When Y2Pd3Au2 [No. 12] is calculated with r²SCAN, the nearest neighbours (Y–Pd) is 2.85 Å and the nearest neighbours (Pd–Au) is 2.91 Å. When La2MgAu3Ge4 [No. 115] is calculated with r²SCAN, the nearest neighbours (Au–Ge) is 2.53 Å, the nearest neighbours (Mg–Ge) is 2.69 Å and the nearest neighbours (La–Ge) is 3.36 Å. When V2Ni3Si [No. 166] is calculated with r²SCAN, the nearest neighbours (Ni–Si) is 2.29 Å and the nearest neighbours (V–Ni) is 2.70 Å. We ran r²SCAN on CrRu3Ga2 [No. 123] and found that its nearest neighbours (Cr–Ru) is 2.58 Å and its nearest neighbours (Ru–Ga) is 2.58 Å. When Mg3Pd4Cu [No. 166] is calculated with r²SCAN, the nearest neighbours (Mg–Pd) is 2.62 Å and the nearest neighbours (Pd–Cu) is 2.66 Å. When Au4InGeSb2 [No. 69] is calculated with r²SCAN, the nearest neighbours (Au–Ge) is 2.72 Å, the nearest neighbours (Au–In) is 2.81 Å and the nearest neighbours (Au–Sb) is 2.81 Å. We ran r²SCAN on Sc6GeC2S3 [No. 12] and found that its nearest neighbours (Sc–C) is 2.31 Å, its nearest neighbours (Sc–S) is 2.53 Å and its nearest neighbours (Sc–Ge) is 2.60 Å. We ran r²SCAN+rVV10 on VTe3 [No. 14] and found that its nearest neighbours (V–Te) is 2.64 Å. When SrMgGe [No. 129] is calculated with r²SCAN, the nearest neighbours (Mg–Ge) is 2.82 Å and the nearest neighbours (Sr–Ge) is 3.33 Å. When RbCoFeCl6 [C2] is calculated with r²SCAN+U+rVV10, the nearest neighbours (Fe–Cl) is 2.39 Å, the nearest neighbours (Co–Cl) is 2.44 Å and the nearest neighbours (Rb–Cl) is 3.23 Å. We ran r²SCAN+rVV10 on cesium tetrabromothallate(III) [No. 19] and found that its nearest neighbours (Tl–Br) is 2.57 Å and its nearest neighbours (Cs–Br) is 3.68 Å. We ran r²SCAN+rVV10 on Sc2TeS2 [Immm] and found that its nearest neighbours (Sc–S) is 2.56 Å and its nearest neighbours (Sc–Te) is 2.89 Å. When Y2AuGa [No. 123] is calculated with r²SCAN, the nearest neighbours (Y–Au) is 3.10 Å and the nearest neighbours (Y–Ga) is 3.11 Å. When TaNb6Ir [No. 200] is calculated with r²SCAN, the nearest neighbours (Nb–Nb) is 2.57 Å, the nearest neighbours (Nb–Ir) is 2.91 Å and the nearest neighbours (Ta–Nb) is 2.92 Å. We ran r²SCAN on ScRh4B4 [No. 137] and found that its nearest neighbours (B–B) is 1.80 Å, its nearest neighbours (Rh–B) is 2.17 Å and its nearest neighbours (Sc–Rh) is 2.87 Å. We ran r²SCAN+U on Ba3PbFe2O9 [No. 164] and found that its nearest neighbours (Fe–O) is 1.95 Å, its nearest neighbours (Pb–O) is 2.15 Å and its nearest neighbours (Ba–O) is 2.84 Å. We ran r²SCAN+rVV10 on C4H8F4MoN2O4Zn [No. 152] and found that its nearest neighbours (H–O) is 0.97 Å, its nearest neighbours (H–C) is 1.08 Å, its nearest neighbours (N–C) is 1.34 Å, its nearest neighbours (H–F) is 1.70 Å, its nearest neighbours (Mo–O) is 1.71 Å and its nearest neighbours (Zn–O) is 2.03 Å. We ran r²SCAN on Pd5Pt4Al4 [No. 87] and found that its nearest neighbours (Pd–Al) is 2.53 Å and its nearest neighbours (Pt–Al) is 2.54 Å. We ran r²SCAN on Li3Pd3Al2 [R3m] and found that its nearest neighbours (Pd–Al) is 2.56 Å, its nearest neighbours (Li–Li) is 2.59 Å and its nearest neighbours (Li–Pd) is 2.60 Å. We ran r²SCAN+rVV10 on C6HCl6N [No. 57] and found that its nearest neighbours (C–H) is 1.08 Å, its nearest neighbours (C–N) is 1.31 Å, its nearest neighbours (C–C) is 1.39 Å and its nearest neighbours (C–Cl) is 1.71 Å. We ran r²SCAN+U on tetratitanium heptoxide [No. 12] and found that its nearest neighbours (Ti–O) is 1.79 Å. We ran r²SCAN on Ni3Pd4Cu [No. 12] and found that its nearest neighbours (Ni–Pd) is 2.59 Å and its nearest neighbours (Pd–Cu) is 2.61 Å. We ran r²SCAN on CaRhAlSi2 [No. 119] and found that its nearest neighbours (Si–Si) is 2.40 Å, its nearest neighbours (Al–Si) is 2.47 Å, its nearest neighbours (Rh–Si) is 2.47 Å and its nearest neighbours (Ca–Si) is 3.07 Å. When Sr2AuIn [No. 123] is calculated with r²SCAN, the nearest neighbours (Sr–Au) is 3.31 Å and the nearest neighbours (Sr–In) is 3.52 Å. We ran r²SCAN on ordered NiIn0.5Al0.5 [No. 194] and found that its nearest neighbours (Ni–Al) is 2.43 Å and its nearest neighbours (Ni–In) is 2.63 Å. When Mn3N4 [No. 62] is calculated with r²SCAN, the nearest neighbours (Mn–N) is 1.79 Å. We ran r²SCAN on In6GaSn2 [No. 164] and found that its nearest neighbours (In–Ga) is 2.76 Å and its nearest neighbours (In–Sn) is 3.32 Å. When Pa2SeBr8 [No. 12] is calculated with r²SCAN+rVV10, the nearest neighbours (Pa–Br) is 2.63 Å and the nearest neighbours (Pa–Se) is 2.72 Å. When CaAuBi [F-43m] is calculated with r²SCAN+rVV10, the nearest neighbours (Au–Bi) is 2.97 Å and the nearest neighbours (Ca–Au) is 2.97 Å. We ran r²SCAN+U on CdFeNpO6 [No. 102] and found that its nearest neighbours (Np–O) is 2.01 Å, its nearest neighbours (Fe–O) is 2.02 Å and its nearest neighbours (Cd–O) is 2.21 Å. We ran r²SCAN on Ti2CrGe6 [C222] and found that its nearest neighbours (Cr–Ge) is 2.63 Å, its nearest neighbours (Ge–Ge) is 2.64 Å and its nearest neighbours (Ti–Ge) is 2.64 Å. We ran r²SCAN+rVV10 on Ba3S4Br2 [No. 15] and found that its nearest neighbours (S–S) is 2.10 Å, its nearest neighbours (Ba–S) is 3.10 Å and its nearest neighbours (Ba–Br) is 3.30 Å.